Calculated properties

Formula; Space group; System; Theory; Theoretical bandgap [eV]
CuAu₂; #63; (001) plane strained biaxially by +2%; r²SCAN; 0.00